First-principles data

* orthorhombic Al3 Ge1 Li1 Sb2 (space group Imm2), temperature: 300, carriers: holes, doping: 19: r²SCAN ratio of the best axis's peak power factor with holes at 300 K by AMSET to the worst axis's at that doping 1.3, peak figure of merit with holes at 300 K for an assumed lattice 0.37, holes' deformation potential 3.1 eV, electronic permittivity, as AMSET was given it 11.6, static permittivity, as AMSET was given it 13.7